monoclinic CdSiO₃ by revPBE → enthalpy of formation -1.98 eV per atom [experiment: formation enthalpy -1189 kJ/mol (monoclinic, 298 K)]
Fe2P-type Pt₂Ge by revPBE+D3 → enthalpy of formation -0.40 eV per atom